Ge8 N1 Ni24 (P4/mmm, tetragonal), no spin
functional: r²SCAN
mean atomic volume: 11.0 Å³/atom

Fe1 O6 Si2 Zn1 (C2/c, monoclinic)
functional: r²SCAN+U+rVV10
net spin moment: 0.00 μ_B/atom